{"formula": "clean W(110)", "case": "diethyl sulfide adsorbed, 1.13 nm² surface unit cell", "xc": "RPBE//r2SCAN+rVV10", "remark": "not checked against measurements", "molecular E_ads, negative for exothermic adsorption [eV]": -1.01}
{"formula": "gaseous SnH(CF3)", "case": "name: hydrido(trifluoromethyl)tin", "xc": "binary-encounter-Bethe (BEB) theory on Hartree-Fock orbitals with an ωB97M-V threshold", "remark": "not checked against measurements", "Maxwellian EII rate coefficient at kT_e = 2 eV [m³/s]": 2.6e-16, "Maxwellian EII rate coefficient at kT_e = 3 eV [m³/s]": 1.8e-15, "Maxwellian EII rate coefficient at kT_e = 5 eV [m³/s]": 1.1e-14, "Maxwellian EII rate coefficient at kT_e = 10 eV [m³/s]": 5.3e-14}
{"formula": "diamond cubic elemental silicon", "sg": "Fd-3m, no. 227", "case": "complex of a substitutional germanium dopant and a native silicon interstitial, charge +1, spin 1/2, about Cs symmetry, nucleus: Si with 4 Si at 2.35 to 2.37 Å, 4.48 Å from the atom with the most spin, mean of 2 alike", "xc": "r2SCAN on HSE06 geometries", "remark": "this charge is never the stable one", "spin-up minus spin-down electron count in the atom's Voronoi cell [electrons]": 0.026}
{"formula": "amorphous In-Ga oxide (In:Ga = 3:1)", "case": "O atom (bonded to 3 In at 2.08 to 2.10 Å), defect-free, quenched sample 4", "xc": "HSE06 on r2SCAN geometries", "remark": "such values missed their lab check; a learned potential made the glass", "¹⁷O quadrupolar coupling constant C_Q [MHz]": 6.38}